With r2SCAN+rVV10 on rescaled r2SCAN geometries, we obtain for the bound He–vacancy pair, with the vacancy on the W site, in WC (tungsten carbide) in P-6m2, No. 187 (remark: not checked against measurements) a log10 of the vacancies per host atom needed to trap half of the He (100 °C) of -53.4, a log10 of the vacancies per host atom needed to trap half of the He (400 °C) of -29.7 and a log10 of the vacancies per host atom needed to trap half of the He (800 °C) of -18.8.
Calculations on the bound He–vacancy pair, with the vacancy on the Si site, in RuSi (ruthenium monosilicide) in Pm-3m, No. 221 with DFT (r2SCAN) (remark: not checked against measurements) yield a log10 of the vacancies per host atom needed to trap half of the He (100 °C) of -61.1, a log10 of the vacancies per host atom needed to trap half of the He (400 °C) of -33.7 and a log10 of the vacancies per host atom needed to trap half of the He (800 °C) of -21.0.
With DFT (r2SCAN), we obtain for the bound He–vacancy pair, with the vacancy on the Rh site, in RhAl (rhodium aluminide) in Pm-3m, No. 221 (remark: not checked against measurements) a log10 of the vacancies per host atom needed to trap half of the He (100 °C) of -53.2, a log10 of the vacancies per host atom needed to trap half of the He (400 °C) of -29.1 and a log10 of the vacancies per host atom needed to trap half of the He (800 °C) of -18.0.
Calculations on the bound He–vacancy pair, with the vacancy on the N site, in ZrN (zirconium nitride) in Fm-3m, No. 225 with PBEsol on rescaled r2SCAN geometries (remark: not checked against measurements) yield a log10 of the vacancies per host atom needed to trap half of the He (100 °C) of -13.8, a log10 of the vacancies per host atom needed to trap half of the He (400 °C) of -8.2 and a log10 of the vacancies per host atom needed to trap half of the He (800 °C) of -5.6.